Calculated properties

1. LuWO4 [P2/c]: r2SCAN meta-GGA maximum local magnetic moment 0.35 μ_B, magnetization 0.00 T, energetic preference for ferromagnetism over the lowest-lying alternative ordering -10 meV per magnetic atom
2. Ca3Co4Ge4 [I-43m]: r2SCAN meta-GGA maximum local magnetic moment 1.04 μ_B, magnetization 0.00 T, abs((N_↑ − N_↓)/(N_↑ + N_↓)) at EF 0.00 %, energetic preference for ferromagnetism over the lowest-lying alternative ordering -29 meV per magnetic atom
3. ScMoO4 [Pbcn]: r²SCANh maximum local magnetic moment 0.52 μ_B, magnetization 0.00 T, energetic preference for ferromagnetism over the lowest-lying alternative ordering -2 meV per magnetic atom
4. Y7Au3 [P63mc]: r2SCAN meta-GGA maximum local magnetic moment 0.25 μ_B, magnetization 0.09 T, abs((N_↑ − N_↓)/(N_↑ + N_↓)) at EF 1 %